Computed values

r2SCAN+rVV10 predicts that the band of the rock of CH3 bonded to N (mixed with the antisymmetric N-C stretch of CH3 bonded to N; bend of OH bonded to Si; the 3rd highest in wavenumber of 3 such; one mode per cell) at the reacting site before the step O-Mo(NMe2)3* → O-MoH(NMe2)2* + MeN=CH2 (earlier: Mo(NMe2)4 binds at O-H and loses NMe2 as HNMe2) on α-cristobalite SiO2(101) with 4.9 single silanols per nm² (1.6 nm² cell) (remark: such values missed their lab check in r2SCAN+rVV10) has a harmonic vibrational frequency of 1028 1/cm.